First-principles data

According to r²SCAN+rVV10, Sr substituting for Hf at the 180° domain wall on (100) in ferroelectric orthorhombic (Pca2_1) Hf$_{0.5}$Zr$_{0.5}$O$_{2}$ (with the tetragonal pattern reversed and the polar layers in register, cations ordered in planes that alternate along c, charge -2, defect at (0, 0, 0) of the non-polar parent's cell, one defect per 51 Å² of wall) has a shortest bond length of Sr at its most favourable position at the domain wall of 2.25 Å, a Bader charge of Sr at its most stable site at the domain wall of 1.58 e, a minimum Sr bond length in the lower-energy domain of 2.26 Å and a net Bader charge of Sr in the lower-energy domain of 1.58 e.